DFT results

[ωB97M-V/SMD//B3LYP-D4] Zr(OH)₃–OZr(OH)₃ + H₃O⁺(aq) (Zr–O acid hydrolysis, ZrO₂ cluster model), hydrolysis, 1 extra explicit water, 1 M etchant (remark: this method missed its lab check; a structure keeps a stray imaginary mode; includes the metal's uptake of water; the metal may hold too few waters; with so few waters the separated reactants lie too high, so the etchant seems too reactive; forms with a further bridge, which can be much lower, were left out): relative Gibbs energy of the pre-reactive complex (25 °C, separated reactants as zero) = -79.0 kJ/mol
[ωB97M-V/SMD//B3LYP-D4] the aqueous cleavage of the Hf-O bond of Hf(OH)3-OZr(OH)3 (a cluster model of doped or mixed HfO2) by H2O2 (keeping its O-O bond), 3 further explicit waters, etchant at 1 mol/L, a path on which the metal first binds the new group (remark: this method missed its lab check; includes the metal's uptake of water; the metal may hold too few waters; forms with a further bridge, which can be much lower, were left out): relative Gibbs energy of the pre-reactive complex (25 °C, separated reactants as zero) = -75.6 kJ/mol, relative Gibbs energy of TS1 (Hf-O formation, 25 °C, separated reactants taken as zero) = -61.3 kJ/mol, Gibbs free energy at 25 °C of intermediate Int1 (after the metal binds a new ligand other than water, before bond cleavage) referenced to the infinitely separated reactants = -89.9 kJ/mol, G(INT2) − G(separated reactants) at 25 °C (bond intact, new non-aqua ligand on the metal) = -113.1 kJ/mol, ΔG of INT3 vs. separated reactants (bond intact, new ligand other than H2O on the metal, 25 °C) = -111.2 kJ/mol
[ωB97M-V/SMD//B3LYP-D4] aqueous cleavage of the Si-O bond of Si(CH3)2-O in the ring Si(CH3)2O(SiH2O) (a cluster model of a low-k organosilicate) by acid hydrolysis with H3O⁺, 1 M etchant, 3 more waters treated explicitly, associative channel (remark: this method missed its lab check; probably too high, as the hydronium must stay beside the bond): relative Gibbs energy of the pre-reactive complex (25 °C, separated reactants as zero) = 36.7 kJ/mol, relative Gibbs energy of TS1 (Si-O formation, 25 °C, separated reactants taken as zero) = 47.4 kJ/mol, ΔG(separated reactants → intermediate adduct) at 25 °C = 46.4 kJ/mol, G_rel of transition state 2 (H transfer and Si–O bond rupture, 25 °C, zero at the isolated reactants) = 47.8 kJ/mol, ΔG(separated reactants → product complex) at 25 °C = -54.6 kJ/mol
[ωB97M-V/SMD//B3LYP-D4] Si-Si bond oxidation by H₂O₂ in water (silicon cluster model SiH₂(SiH₃)-SiH₃), 4 additional explicit water molecules, 1 M etchant, stepwise oxidation (remark: this method missed its lab check): relative Gibbs energy of the pre-reactive complex (25 °C, separated reactants as zero) = 28.5 kJ/mol, Gibbs energy change on forming the intermediate (bond not yet broken) from the isolated reactants at 25 °C = 94.8 kJ/mol, G(TS2) − G(separated reactants) at 25 °C (TS2: Si–O formation, Si–Si and O–O cleavage) = 118.6 kJ/mol, ΔG(separated reactants → product complex) at 25 °C = -467.8 kJ/mol
[PBE0-D3(BJ)/SMD//B3LYP-D4] aqueous ScF₂(H₂O)-OSc(OH)₂(H₂O) + HF₂⁻ reaction (Sc–O cleavage, Sc₂O₃ cluster model), 3 extra explicit H2O, [etchant] = 1 M, incoming ligand coordinates to the metal first (remark: this method missed its lab check; includes the metal's uptake of water; the metal may hold too few waters; forms with a further bridge, which can be much lower, were left out): relative Gibbs energy of the pre-reactive complex (25 °C, separated reactants as zero) = -76.7 kJ/mol, relative Gibbs energy of TS1 (Sc-F formation, 25 °C, separated reactants taken as zero) = -41.8 kJ/mol, Gibbs free energy at 25 °C of intermediate Int1 (after the metal binds a new ligand other than water, before bond cleavage) referenced to the infinitely separated reactants = -98.9 kJ/mol, Gibbs free energy of TS2 (Sc–F bond formation) relative to the separated reactants at 25 °C = -75.8 kJ/mol, G(INT2) − G(separated reactants) at 25 °C (bond intact, new non-aqua ligand on the metal) = -112.4 kJ/mol, free energy at 25 °C of the third activated complex (2 hydrogen transfers) with the separated reactants taken as zero = -84.9 kJ/mol
[PBE0-D3(BJ)/SMD//B3LYP-D4] the aqueous cleavage of the Ge-O bond of Ge(OH)3-OGe(OH)3 (a cluster model of GeO2) by HF2⁻, 2 further explicit waters, etchant at 1 mol/L, associative path (remark: this method missed its lab check): relative Gibbs energy of the pre-reactive complex (25 °C, separated reactants as zero) = -7.6 kJ/mol, ΔG at 25 °C from the separated reactants to the first transition state (Ge–F bond formation with hydrogen transfer) = 10.3 kJ/mol, ΔG(separated reactants → intermediate adduct) at 25 °C = 3.5 kJ/mol, G_rel of transition state 2 (H transfer and Ge–O bond rupture, 25 °C, zero at the isolated reactants) = 14.9 kJ/mol, ΔG(separated reactants → product complex) at 25 °C = -18.6 kJ/mol
[ωB97M-V/SMD//B3LYP-D4] the aqueous cleavage of the Ge-O bond of Ge(OH)3-OSiH3 (a cluster model of SiGe's oxide) by F⁻, no further explicit waters, etchant at 1 mol/L, associative path (remark: this method missed its lab check; with so few waters the separated reactants lie too high, so the etchant seems too reactive): relative Gibbs energy of the pre-reactive complex (25 °C, separated reactants as zero) = -36.6 kJ/mol, relative Gibbs energy of TS1 (Ge-F formation, 25 °C, separated reactants taken as zero) = -30.0 kJ/mol, ΔG(separated reactants → intermediate adduct) at 25 °C = -77.1 kJ/mol, G(TS2) − G(separated reactants) for the Ge–O bond-breaking step at 25 °C = -4.6 kJ/mol, ΔG(separated reactants → product complex) at 25 °C = -21.1 kJ/mol
[ωB97M-V/SMD//B3LYP-D4] cleavage of the Si–Ge bond by HF in water for the Si(OH)₃-Ge(SiH₃)₃ cluster model of SiGe, 1 M etchant, 3 more waters treated explicitly, associative channel (remark: this method missed its lab check): relative Gibbs energy of the pre-reactive complex (25 °C, separated reactants as zero) = 20.0 kJ/mol, relative Gibbs energy of TS1 (Si-F formation, 25 °C, separated reactants taken as zero) = 54.1 kJ/mol, relative Gibbs energy of intermediate 1 (adduct, 25 °C, separated reactants = 0) = 39.8 kJ/mol, G(TS2) − G(separated reactants) for the Si–Ge bond-breaking step at 25 °C = 43.6 kJ/mol, ΔG(IM2) relative to isolated reactants (bond cleaved, new group on central atom, T = 25 °C) = 15.3 kJ/mol, ΔG(TS3, H transfer) vs. separated reactants at 25 °C = 16.7 kJ/mol
[LC-ωPBE-D3(BJ)/SMD//B3LYP-D4] aqueous reaction of HCl with MoO₂(OH)-NHMoO₂OH (a model cluster for the oxidised surface of molybdenum nitride) that breaks the Mo–N bond, extra explicit H2O: 3, etchant: 1 mol/L, preassociated, pathway: metal binds incoming ligand first (remark: this method missed its lab check; includes the metal's uptake of water; the metal may hold too few waters; forms with a further bridge, which can be much lower, were left out): relative Gibbs energy of the pre-reactive complex (25 °C, separated reactants as zero) = -38.5 kJ/mol, relative Gibbs energy of TS1 (Mo-Cl formation, 25 °C, separated reactants taken as zero) = -13.8 kJ/mol, ΔG of the intermediate vs. separated reactants (bond intact, new ligand other than H2O on the metal, 25 °C) = -34.5 kJ/mol, G_rel of transition state 2 (H transfer and Mo–N bond rupture, 25 °C, zero at the isolated reactants) = -12.4 kJ/mol, ΔG(separated reactants → product complex) at 25 °C = -93.0 kJ/mol
[ωB97M-V/SMD//B3LYP-D4] Nb–N bond breaking by HF₂⁻(aq) in the NbO(OH)₂-NHNbO(OH)₂ cluster model of an oxidized Nb nitride surface, 3 extra explicit H2O, [etchant] = 1 M, incoming ligand coordinates to the metal first (remark: this method missed its lab check; includes the metal's uptake of water; the metal may hold too few waters; forms with a further bridge, which can be much lower, were left out): relative Gibbs energy of the pre-reactive complex (25 °C, separated reactants as zero) = -78.3 kJ/mol, relative Gibbs energy of TS1 (Nb-F formation, 25 °C, separated reactants taken as zero) = -60.2 kJ/mol, G(INT2) − G(separated reactants) at 25 °C (bond intact, new non-aqua ligand on the metal) = -134.9 kJ/mol, ΔG(separated reactants → product complex) at 25 °C = -184.7 kJ/mol
[LC-ωPBE-D3(BJ)/SMD//B3LYP-D4] Ge–N bond-breaking reaction of GeF₃-NH₂ (a cluster representing an oxidized germanium nitride surface) with F⁻ in water, 1 M etchant, 3 more waters treated explicitly, associative channel (remark: this method missed its lab check): relative Gibbs energy of the pre-reactive complex (25 °C, separated reactants as zero) = 31.2 kJ/mol, relative Gibbs energy of intermediate 1 (adduct, 25 °C, separated reactants = 0) = -8.6 kJ/mol, free energy of the second transition state (2 hydrogen transfers) with respect to the isolated reactants at 25 °C = 6.0 kJ/mol, ΔG(separated reactants → adduct Int2) at 25 °C = -30.9 kJ/mol, free energy at 25 °C of the third activated complex (2 hydrogen transfers) with the separated reactants taken as zero = -25.9 kJ/mol, relative Gibbs energy of intermediate 3 (adduct, 25 °C, separated reactants = 0) = -43.8 kJ/mol
[r2SCAN-D4/SMD//B3LYP-D4] breaking of the Si–C bond in Si(OH)F₂-CH₂SiH₃ (model cluster for SiC or SiCO) by aqueous H₃PO₄, 1 M etchant, 3 more waters treated explicitly, associative channel (remark: this method missed its lab check): relative Gibbs energy of the pre-reactive complex (25 °C, separated reactants as zero) = 10.4 kJ/mol, relative Gibbs energy of TS1 (Si-O formation, 25 °C, separated reactants taken as zero) = 36.1 kJ/mol, ΔG(separated reactants → intermediate adduct) at 25 °C = 28.4 kJ/mol, free energy of the second transition state (Si–C bond breaking, 2 hydrogen transfers) with respect to the isolated reactants at 25 °C = 145.2 kJ/mol, ΔG(separated reactants → product complex) at 25 °C = -60.2 kJ/mol